When In2O3 (Ia-3) is measured, the electron affinity is 4.45 eV. Within HSE06, the (0001) surface plane of corundum-type indium oxide (t_film = 4.8 Å) is found to have an electron affinity χ of 3.90 eV.

The (11-20) surface plane of ordered Mg0.5Hg0.5Te [R3m] (t_film = 9.2 Å) was studied in revTPSS, where its electron affinity χ equals 3.97 eV.